Formula; Symmetry; Case; Theory; Remark; Result
Ba24Pt3HfTi20O72; P3m1; -; r2SCAN; -; volume 13.4 Å³ per atom
Hf24VGe15; Imm2; -; PBEsol; -; "shear modulus 88 GPa; Young's modulus 219 GPa"
Zr3AsN; Cmcm; -; r2SCAN; -; volume 16.7 Å³ per atom
SnMn₄Sr₇Sb₄O₂₄; P1; -; HSE06; -; "largest atomic moment 3.30 μB; magnetisation 0.37 T; lead of parallel spins over the best other order 2 meV per magnetic atom"
PtZrLa; P4/nmm; -; r2SCAN; -; energy of formation -0.91 eV per atom
Sr₂PoTe; P4/nmm; -; DD-r²SCANH with spin-orbit coupling; -; excess of the least direct gap over the band gap by DD-r2SCANH 0.00 eV
TiFePd6; P4/mmm; -; r2SCAN; -; volume 14.6 Å³ per atom
Ga₇Mg₈BiAg₁₆F₅₆; C2/m; -; HSE06; -; calculated band gap with spin-orbit coupling 3.83 eV
GaZrRh₂; I4/mmm; -; r2SCAN; -; volume 15.5 Å³ per atom
V₄Sr₄O₁₁; Pm; -; HSE06; -; "calculated least direct gap 2.01 eV; density 5.15 g/cm³; energy above competing phases 44 meV/atom"
Cd₁₆Hg₁₆O₃₁Te; Cm; -; r2SCAN; -; "density 8.69 g/cm³; energy above competing phases 75 meV/atom; cohesive energy 2.60 eV/atom"
Y₄C₅; Pbam; dilute-limit Ge incorporation; r2SCAN; -; "heat of solution of Ge on C's site -0.18 eV; heat of solution of Ge on C's site at saturation 1.79 eV; change of volume by one atom of Ge on C's site 13.1 Å³"
PdCrO2; R-3m; -; r2SCAN; -; net moment 0.00 μB per atom
AgIn₈P₇F₄₈; P1; -; HSE06; -; calculated band gap 3.45 eV
Pt₈Ni; I4/mmm; -; r2SCAN; -; "density 20.03 g/cm³; energy above competing phases 1 meV/atom; cohesive energy 5.61 eV/atom; states at Fermi level 1.03 per eV per atom"
Pr4Sb3Se; P2/c; -; r2SCAN; -; energy of formation -1.63 eV per atom
Ga4SiO8; C2/m; -; HSE06; -; net moment 0.00 μB per atom
InNaCl₄; Pbcn; -; r²SCAN+rVV10; -; bulk modulus 24 GPa
Hf₂Sb₂H; C2/m; -; r2SCAN; -; net moment 0.00 μB per atom
Lu5Pd2Bi; I4/mcm; (001) surface; r2SCAN; -; surface energy 0.93 J/m²
Ga₇Fe₅Nd (001); Imm2; -; r2SCAN; -; surface energy 1.27 J/m²
paralstonite BaCaC₂O₆; -; -; r2SCAN; -; electronic permittivity by r2SCAN 2.69
NdGaTe2; Cmcm; (131) surface; r²SCAN+rVV10; -; surface energy 0.67 J/m²
Ru₃MnTi₄ (110); P4/mmm; -; r2SCAN; -; "adsorption energy of OH by r2SCAN -2.28 eV; adsorption energy of Cl by r2SCAN -2.52 eV; adsorption energy of Cl less that of OH by r2SCAN -0.238 eV"
C49 TiSi2; Cmcm; (130) surface; r²SCAN+rVV10; -; surface energy 1.97 J/m²
BiYOSe₂; P4/nmm; -; r²SCAN+D4; -; bulk modulus 64 GPa
orthorhombic CaGeO₃ perovskite; -; Co interstitial; the study of a defect (r²SCAN, against HSE06's band edges); -; "defect's formation energy in mid-gap, under the growth that favours it 2.75 eV; interstitial's formation energy in mid-gap, from its element 2.75 eV"
Ag₃AsSe₄ (010); Pmn2₁; sites: 1; the study of adsorption in the RPA (on RPBE's orbitals and r²SCAN+rVV10's structures); -; adsorption energy of CO in the RPA -0.07 eV
Ni₈Zn₇AgO₁₆; R3̄m; -; r²SCAN+U; the magnetic order is undecided; net moment 0.09 μB per atom
Mo₂Ba₃O₉; R3̄c; -; HSE06, of the electrons alone, at long wavelengths; -; "birefringence 0.033; refractive index 1.968"
1T-Nb₂CS₂; P3̄m1; -; r²SCAN+rVV10; -; energy of formation -1.05 eV per atom
Ga₂GeSe; I4̄2d; -; the study of doping limits (r²SCAN+rVV10, against HSE06's band edges); -; "n-type doping limit below the conduction-band bottom 0.22 eV; p-type doping limit above the valence-band top 0.13 eV; lower doping limit 0.13 eV"